{"compound": "YPd2Au4", "space_group": "I4/mmm", "method": "the Boltzmann equation for a metal (r2SCAN, scaled by Ziman's formula, with PBEsol's spin-orbit correction)", "phonon-limited resistivity at 77 K by Ziman's formula in r2SCAN, with any correction for spin-orbit coupling [μΩ cm]": 4.98}
{"compound": "CaAgVO4", "space_group": "Pnma", "method": "DFT-r2SCAN", "density [g/cm³]": 4.50, "energy above competing phases [meV/atom]": -11, "cohesive energy [eV/atom]": 5.41}
{"compound": "NaErTe2", "space_group": "R-3m", "method": "r2SCAN+rVV10", "density [g/cm³]": 6.07, "energy above competing phases [meV/atom]": -109}
{"compound": "ilmenite-type LiAsO3", "space_group": "R-3", "system": "start: r²SCAN", "method": "GW (G0W0@r2SCAN)", "calculated band gap [eV]": 7.35}
{"compound": "Sc2Ni2Cd3", "space_group": "Cmmm", "method": "DFT-r2SCAN", "calculated band gap [eV]": 0.00}
{"compound": "defect chalcopyrite HgGa2S4", "space_group": "I-4", "method": "DFT-r2SCAN", "net magnetic moment [μB/atom]": 0.00}
{"compound": "Pu3Al", "space_group": "Pm-3m", "method": "DFT-r2SCAN", "shear modulus [GPa]": 40, "Young's modulus [GPa]": 97}
{"compound": "InSbSe3", "space_group": "Pnma", "method": "HSE06+D3", "formation energy [eV/atom]": -0.47}